First-principles data

According to r²SCAN, In3Al2P2N2As [Pm, monoclinic] has a mean distance from N to its nearest neighbour of 2.014 Å and a mean distance from P to its nearest neighbour of 2.373 Å.
According to HSE06, Zn2C2P3N [Cc, monoclinic] has a mean distance from N to its nearest neighbour of 1.204 Å and a mean distance from P to its nearest neighbour of 1.637 Å.
At the HSE06 level, Sr3CoC3P2N [Pm, monoclinic] shows a mean distance from N to its nearest neighbour of 1.213 Å and a mean distance from P to its nearest neighbour of 1.682 Å.